{"formula": "freestanding GaN thin film with (10-10) orientation and 6 cation layers derived from the wurtzite structure (P63mc)", "case": "2×1 cell, with 2 H2O taken up on each face per 33 Å² cell", "xc": "LDA on r²SCAN+rVV10 geometries", "remark": "the same calculation in r2SCAN+rVV10 missed its lab check", "surface energy σ (mean of both faces, relative to the crystal and free H2O at 0 K) [J m-2]": -0.66, "binding energy per adsorbed H2O relative to the pristine film (negative for favorable binding) [eV]": -2.656}